Task: estimate the LDA result for a two-dimensional (2D) nanosheet of WMoTe₂Se₂ (remark: doubtful: it includes the strain energy of another functional's geometry).
Answer: enthalpy of mixing from the two-dimensional end members WMoSe₄ and WMoTe₄ of the same structure type 8.133 meV atom⁻¹